formula & space group & system & functional & mean hole mass in HSE06 [mₑ] \\
\hline
ZrNbWO$_6$(AsO$_4$) & P2, monoclinic & carriers: holes & HSE06 with spin-orbit coupling where it matters, averaged at 300 K, over all directions & 0.61 \\
LaZnSbO & P4/nmm, tetragonal & carriers: both & HSE06 with spin-orbit coupling where it matters, averaged at 300 K, over all directions & 0.34 \\
MgAlAsSe & R3m, rhombohedral & - & HSE06 with spin-orbit coupling where it matters, averaged at 300 K, over all directions & 0.50 \\
Ge$_3$SiS$_8$ & I$\bar{4}$, tetragonal & - & HSE06 with spin-orbit coupling where it matters, averaged at 300 K, over all directions & 3.11 \\
CaGa2N2 & P-6m2 & - & HSE06 with spin-orbit coupling where it matters, averaged at 300 K, over all directions & 0.41 \\
W$_3$Mo$_3$S$_{20}$ & Pm, monoclinic & carriers: holes & HSE06 with spin-orbit coupling where it matters, averaged at 300 K, over all directions & 0.54 \\
SrCaZnP2 & Cmc21 & - & HSE06 with spin-orbit coupling where it matters, averaged at 300 K & 0.42 \\
PdSi$_{64}$ & P$\bar{4}$3m, cubic & - & HSE06 with spin-orbit coupling where it matters, averaged at 300 K, over all directions & 0.39 \\
Zn$_2$SnP$_2$Te & I$\bar{4}$m2, tetragonal & - & HSE06 with spin-orbit coupling where it matters, averaged at 300 K & 0.35 \\
Ge$_3$SiO$_8$ & Cmmm, orthorhombic & carriers: holes & HSE06 with spin-orbit coupling where it matters, averaged at 300 K, over all directions & 1.36 \\
WMoSe$_4$ & P$\bar{6}$m2, hexagonal & carriers: holes & HSE06 with spin-orbit coupling where it matters, averaged at 300 K & 0.54 \\
Ag$_2$MgTe$_2$ & Fdd2, orthorhombic & carriers: both & HSE06 with spin-orbit coupling where it matters, averaged at 300 K, over all directions & 0.47 \\
ZrNb2WO4(AsO4)4 & P4 & carriers: holes & HSE06 with spin-orbit coupling where it matters, averaged at 300 K, over all directions & 0.62 \\
AgMg$_2$InTe$_4$ & I$\bar{4}$2m, tetragonal & - & HSE06 with spin-orbit coupling where it matters, averaged at 300 K, over all directions & 0.69 \\
ZnInGaGeAs$_4$ & I$\bar{4}$, tetragonal & carriers: holes & HSE06 with spin-orbit coupling where it matters, averaged at 300 K, over all directions & 0.40 \\
NaCa$_2$SbO & P4/mmm, tetragonal & - & HSE06 with spin-orbit coupling where it matters, averaged at 300 K, over all directions & 0.26 \\